| Crystal | Symmetry | Case | Method | Remark | Result |
|---|---|---|---|---|---|
| 4H-SiC | P63mc | Re on C's site, site 2a at 0 0 0.19 | r2SCAN with HSE06 band edges | further charges may be stable | unpaired electron count at charge +3 0.00; unpaired electron count at charge +2 1; unpaired electron count at charge +1 2; unpaired electron count at charge 0 1; unpaired electron count at charge -1 0.00 |
| cubic ZrRu$_3$C | Pm-3m | (111)-oriented surface, outermost layer a half layer of C, subsurface ZrRu$_3$ | r2SCAN | - | scalar surface stress ½ Tr f (positive if tensile) 1.7 N/m |
| monoclinic ZrMo$_2$O$_8$ | C2/m | molybdenum on the zirconium site (Mo$_{\mathrm{Zr}}$), in the growth limit that most favours this defect | r2SCAN+rVV10 with HSE06 band edges | - | defect formation energy at mid-gap -0.29 eV |
| monoclinic Y$_3$PTe$_2$ | C2/m | (131)-oriented surface, outermost layer Y, subsurface YPTe$_2$ | r2SCAN+rVV10 | - | work function Φ 3.00 eV |
| monoclinic ZrO2 | P21/c | N on O's site | PBE0 | - | metastable (4+/3+) thermodynamic transition level above the valence band edge 2.02 eV; metastable (3+/2+) thermodynamic transition level above the valence band edge 1.70 eV; metastable (2+/+) thermodynamic transition level above the valence band edge 2.33 eV; metastable (+/0) thermodynamic transition level above the valence band edge 2.35 eV; metastable (0/-) thermodynamic transition level above the valence band edge 1.91 eV |
| cubic InTaF$_6$ | Fm-3m | (100)-oriented surface, outermost layer F, subsurface InTaF$_4$, from the bulk band edges | r2SCAN | - | electron affinity (EA) 3.17 eV |
| orthorhombic Sr$_3$Ag$_4$Sb$_4$ | Immm | (100)-oriented surface, outermost layer Sr$_3$Ag$_4$Sb$_4$, subsurface Sr$_3$Ag$_4$Sb$_4$ | r2SCAN+rVV10 | - | γ$_{surf}$ 0.96 J/m^2 |
| α-quartz SiO$_2$ | - | arsenic–fluorine complex (As$_{\mathrm{Si}}$–F$_{\mathrm{O}}$) | HSE06 | - | total spin moment for q = +2 0 μ_B; total spin moment for q = 0 0 μ_B; total spin moment for q = -2 0 μ_B |